rutile SnO2 (P42/mnm), Ga on Sn's site next to Zn on Sn's site, charge -2, spin 1/2, about Cs symmetry, nucleus: Sn with 6 O at 2.01 to 2.09 Å, 4.74 Å from the atom with the most spin by DD-PBE0 on HSE06 geometries (remark: the isotropic part lacks core polarization) -> a_iso(¹¹⁹Sn) 18.1 MHz, anisotropic part (A∥ − a)/2 of the ¹¹⁹Sn hyperfine interaction 0.44 MHz